Formula & Symmetry & System & Theory & Remark & Result \\
\hline
IrAl & Pm-3m, cubic & Pd substituting for Ir at the (110) antiphase boundary, fault vector 1/2[1-11], slid laterally off the ideal configuration & r²SCAN & - & Bader charge on Pd at the site closest to the fault plane -1.42 e; d$_{min}$(Pd–X) at the site nearest the fault plane, X = any neighboring atom 2.56 angstrom; Bader charge of Pd far from the fault -1.47 e; shortest interatomic distance to Pd at a site far from the fault 2.596 angstrom; relaxation volume far from the fault 1.6 Å^3 \\
NiAl & Pm-3m, cubic & Pd substituting for Al at the (110) antiphase boundary, fault vector 1/2[1-11], slid laterally off the ideal configuration & r²SCAN & - & Bader charge on Pd at the site closest to the fault plane -1.09 e; d$_{min}$(Pd–X) at the site nearest the fault plane, X = any neighboring atom 2.575 angstrom; Bader charge of Pd far from the fault -0.84 e; shortest interatomic distance to Pd at a site far from the fault 2.595 angstrom; relaxation volume far from the fault 2.3 Å^3 \\
WSi$_2$ & I4/mmm, tetragonal & substitutional Pd on the W site at a stacking fault on the (110) plane, R = 1/4[1-11] & r²SCAN & - & Bader charge on Pd at the site closest to the fault plane -0.65 e; d$_{min}$(Pd–X) at the site nearest the fault plane, X = any neighboring atom 2.48 angstrom; Bader charge of Pd far from the fault -0.59 e; shortest interatomic distance to Pd at a site far from the fault 2.621 angstrom; relaxation volume far from the fault 2.5 Å^3 \\
Cu & Fm-3m, cubic & substitutional Pd solute on the Cu site at a coherent (111) twin boundary & r²SCAN & - & Bader charge on Pd at the site closest to the fault plane -0.41 e; d$_{min}$(Pd–X) at the site nearest the fault plane, X = any neighboring atom 2.568 angstrom; Bader charge of Pd far from the fault -0.41 e; shortest interatomic distance to Pd at a site far from the fault 2.567 angstrom; relaxation volume far from the fault 4.1 Å^3 \\
single Pd atom on suspended single-layer 1T-TiS$_2$ with one V_S in the top face & - & as-landed position, atom supplied from below & r²SCAN+rVV10 & - & net Bader charge of Pd -0.05 e; Hirshfeld atomic spin moment, Pd 0.01 μB; total magnetic moment 1.98 μB; nearest-neighbor Pd–S distance 2.25 angstrom; nearest-neighbor Pd–Ti distance 2.72 angstrom \\
Al$_3$Sc & Pm-3m, cubic & substitutional Pd solute on the Sc site at a coherent (111) twin boundary, mirror twin & r²SCAN (VASP) & - & Bader charge on Pd at the site closest to the fault plane -2.3 e; minimum Pd–Al separation for the site nearest the fault plane 2.434 angstrom; off-center displacement of Pd at the site closest to the fault plane 0.71 angstrom; Bader charge of Pd far from the fault -2.2 e; minimum Pd–Al distance far from the fault plane 2.530 angstrom; Pd off-site displacement (far from the fault plane) 0.60 angstrom \\
TiAl$_3$ & I4/mmm, tetragonal & palladium on the titanium site & r²SCAN & - & Pd Bader charge -1.74 e; magnetic moment on the Pd atom 0.0 μB; defect relaxation volume -2.0 Å^3; shortest Pd-Al interatomic distance 2.66 angstrom \\
baddeleyite (ZrO$_2$) & - & palladium on the zirconium site, charge 0, atom: Pd with 6 O at 1.96 to 2.15 Å, part of the defect & r²SCAN & - & ground-state q$_{Bader}$(Pd) 1.45 e \\
one Pd atom on free-standing monolayer GaS with one S vacancy in the upper face & - & where it lands from above & r²SCAN+rVV10 & - & net Bader charge of Pd -0.43 e; Hirshfeld atomic spin moment, Pd 0.00 μB; total magnetic moment 0 μB; nearest-neighbor Pd–Ga distance 2.41 angstrom \\
one palladium atom on a suspended hexagonal BN single layer with a four-atom nanopore centred on a missing N site, its three neighbours also missing & - & adsorbed state, relaxed & r²SCAN+rVV10 & - & net Bader charge of Pd 0.82 e; Hirshfeld atomic spin moment, Pd 0.26 μB; total magnetic moment 2 μB; nearest-neighbor Pd–N distance 1.88 angstrom \\
Ti-site Pd in amorphous Ti$_{42}$C$_{17}$N$_{41}$ & - & avg. over sites & r²SCAN & a learned potential made the glass & net Bader charge of Pd 0.35 e; volume of the Bader basin of Pd 15.1 Å^3; magnetic moment on Pd 0.0 μB; shortest interatomic distance from Pd 2.05 angstrom \\
single Pd atom on free-standing graphene with a single C vacancy (biaxial tension, 6%) & - & adsorbed state, relaxed & r²SCAN+rVV10 & - & net Bader charge of Pd 0.45 e; Hirshfeld atomic spin moment, Pd 0.00 μB; total magnetic moment 0 μB; nearest-neighbor Pd–C distance 1.94 angstrom \\
Ge & Fd-3m & interstitial Pd at the intrinsic stacking fault on (111), charge 0 & r²SCAN (VASP) & - & Bader charge of Pd at the lowest-energy site in the fault -0.4 e; distance from Pd to its nearest Ge neighbour at the most energetically favourable site in the fault 2.489 angstrom; Bader charge of Pd far from the fault -0.3 e; minimum Pd–Ge distance far from the fault plane 2.473 angstrom; relaxation volume far from the fault 14.9 Å^3 \\
Co & P6$_3$/mmc, hexagonal & cleavage fracture on a (0001) plane decorated with Pd_Co substitutional defects, 1 Pd per 4 primitive in-plane unit cells (planar density 4.78 × 10¹⁴ cm⁻²), electrically neutral cell, cleaved between layers initially 1.98 Å apart, Pd on the relaxed fracture surface & GGA-PBEsol & - & Pd Bader charge -0.45 e; shortest Pd-Co interatomic distance 2.473 angstrom; vertical position of Pd with respect to the outermost host atom (positive outward) 0.28 angstrom; magnetic moment on the Pd atom 0.34 μB \\
single Pd atom on a freestanding hexagonal-phase SiO$_2$ bilayer, pristine & - & adsorbed state, relaxed & r²SCAN+rVV10 & - & net Bader charge of Pd 0.03 e; Hirshfeld atomic spin moment, Pd 0.00 μB; total magnetic moment 0 μB; nearest-neighbor Pd–O distance 3.02 angstrom; nearest-neighbor Pd–Si distance 3.43 angstrom \\
Re & P6$_3$/mmc, hexagonal & Pd solute atom at an Re lattice site near the I2 SF on (0001) & r²SCAN & - & Bader charge on Pd at the site closest to the fault plane -0.49 e; d$_{min}$(Pd–X) at the site nearest the fault plane, X = any neighboring atom 2.748 angstrom; Bader charge of Pd far from the fault -0.52 e; shortest interatomic distance to Pd at a site far from the fault 2.733 angstrom; relaxation volume far from the fault -0.6 Å^3 \\
Pd single atom on defective free-standing 1H-MoS$_2$ monolayer with one missing Mo atom & - & adsorbed state, relaxed & r²SCAN+rVV10 & - & net Bader charge of Pd 0.33 e; Hirshfeld atomic spin moment, Pd 0.00 μB; total magnetic moment 0 μB; nearest-neighbor Pd–S distance 2.29 angstrom \\
single Pd atom on free-standing monolayer 1H-MoSe$_2$ with one Se of the top layer substituted by O & - & at the site where it settles coming from above & r²SCAN+rVV10 & - & net Bader charge of Pd 0.13 e; Hirshfeld atomic spin moment, Pd 0.00 μB; total magnetic moment 0 μB; nearest-neighbor Pd–Se distance 2.39 angstrom; nearest-neighbor Pd–Mo distance 2.79 angstrom \\
NiSi & Pnma, orthorhombic & palladium on the nickel site & r²SCAN & - & Pd Bader charge -0.93 e; magnetic moment on the Pd atom 0.0 μB; defect relaxation volume 6.2 Å^3; shortest Pd-Si interatomic distance 2.35 angstrom; shortest Pd-Ni interatomic distance 2.66 angstrom \\
one Pd atom on free-standing monolayer 1H-MoTe2 with O in place of one Te of the upper face & - & where it lands from below & r²SCAN+rVV10 & - & net Bader charge of Pd -0.18 e; Hirshfeld atomic spin moment, Pd 0.00 μB; total magnetic moment 0 μB; nearest-neighbor Pd–Te distance 2.53 angstrom; nearest-neighbor Pd–Mo distance 3.01 angstrom \\